formula & case & method & remark & result \\
\hline
the reaction Ir(CH2CHCH2)* → Ir(CH2CHCH)* + H* on Ir(100) & - & optB88-vdW//rev-vdW-DF2 & the same calculation in rev-vdW-DF2 missed its lab check & activation barrier relative to the adsorbed reactant 0.39 eV \\
reaction Si$_{2}$Cl$_{6}$* → SiCl$_{2}$SiCl$_{3}$* + Cl* on Ni-terminated δ-Ni$_{2}$Si(100) (axes b < a < c) precovered with 3.8 CO per nm² & 1.05 nm² surface supercell & r2SCAN+rVV10//rev-vdW-DF2 & the same calculation in rev-vdW-DF2 missed its lab check on clean surfaces' barriers; the layer rearranges into a higher form than its reference, and a lower one may exist; DFT didn't follow the whole path; it binds differently on the clean surface; the clean surface's value is doubtful & change in apparent activation energy relative to the clean surface, both measured from the gas phase 0.75 eV \\